Computed values

Formula & Space group & System & Method & Remark & Result \\
\hline
K2BeGeTe4 & I-4 & +2% biaxial strain in the (001) plane & r²SCAN & - & computed VBM–CBM gap 1.13 eV \\
tetragonal PbAlMn2 & I4mm & - & LDA & - & density of states N(E) averaged over approximately E_F ± 0.2 eV 0.719 states/eV per atom; average Fermi velocity 1.857 10⁵ m/s \\
cubic RhPtFeGe & F-43m & - & LDA & - & density of states N(E) averaged over approximately E_F ± 0.2 eV 1.451 states/eV per atom; average Fermi velocity 2.188 10⁵ m/s; near-E_F spin polarization -55.67 %; highest spin magnetic moment among all atomic sites 2.680 μB \\
monoclinic Sn4AuCuPd4 & C2/m & - & HSE06 & - & cell volume per atom 19.1 A^3/atom \\
orthorhombic AlAg2Ca2 & Immm & - & r²SCAN & without LO-TO splitting & highest Γ-point phonon frequency 256 1/cm \\
tetragonal Rh2RuYC & P4/mmm & - & r²SCAN+D3(BJ)-ATM & - & heat of formation -0.46 eV per atom \\
tetragonal PbGa2CdAs4 & I-42m & - & MACE-MPA-0 (machine-learned potential) & - & K_0 49 GPa \\
hexagonal Au2Nb & P6/mmm & at 12 GPa & r²SCAN & - & frequency of the lowest Γ-point optical mode (negative values denote imaginary frequencies) 59.59 1/cm \\
trigonal MgNaTeI & P3m1 & - & PBEsol & - & heat of formation -1.07 eV per atom \\
monoclinic ordered Cd0.25Hg0.5Zn0.25Te0.75S0.25 & Pm & - & r²SCAN & - & cell volume per atom 31.1 A^3/atom \\
orthorhombic Sn2GaMn6Si3 & Cmmm & at 16 GPa & PBEsol & without LO-TO splitting & highest Γ-point phonon frequency 416 1/cm \\
orthorhombic ZnAuCsSe2 & Cmme & +2.25% shear strain between [001] and [100] & r²SCAN & - & average nearest-neighbor distance ⟨d_NN⟩ 2.715 Å; d_min(Cs–first shell) 3.753 Å; first-shell Cs bond distance (max.) 3.822 Å \\